Computed values

Task: estimate the optB86b-vdW result for ML MoS2 atop polar ML CuGaP2Se6 (2×2 overlayer on a 1×1 polar substrate strained to fit, Cu side up, substrate P↑ (toward MoS2)) (remark: not checked against measurements; sensitive to the choice of valence shells).
Answer: interlayer binding energy 21.95 meV/Å² and interlayer spacing between the facing atomic planes 3.290 Å

Q: What does GGA-PBEsol give for BeO [P6_3mc, No. 186] (wurtzite, uniaxial tension along [0001], all other stress components relaxed)?
A: The true tensile stress (at 1% tensile strain) is 4.45 GPa, the true tensile stress (at 2.5% tensile strain) is 10.8 GPa, the true tensile stress (at 5% tensile strain) is 20.5 GPa, the true tensile stress (at 7.5% tensile strain) is 28.3 GPa, the true tensile stress (at 8.8% tensile strain) is 31.1 GPa and the true tensile stress (at 10% tensile strain) is 33.3 GPa.

Task: estimate the r2SCAN ΔSCF on r2SCAN+rVV10 geometries result for a C atom (bonded to 3 C and Ru) of intact adsorbed Ru(EtCp)2 on adsorbate-free Rh(111) (adsorbate coverage of 1.01 per nm²) (remark: not checked against measurements; partly dissociated, with a bond stretched by over 18%; a charge-transfer final state, so the main line may lie higher).
Answer: core-level C 1s binding-energy shift (relative to C bonded to 3 C and Ru in gaseous Ru(EtCp)2, after adding the adsorbate-free surface's work function) -0.12 eV and final-state (screening) part of the C 1s shift (relative to C bonded to 3 C and Ru in gaseous Ru(EtCp)2, after adding the adsorbate-free surface's work function) -2.22 eV

Q: What does r2SCAN+rVV10 with HSE06 band edges give for S on Se's site in rock-salt PbSe [Fm-3m] (with the pure elements as reservoirs) (remark: not checked against measurements)?
A: The formation energy with Fermi level in mid gap is 0.03 eV and the most stable charge with Fermi level in mid gap is 0.00 e.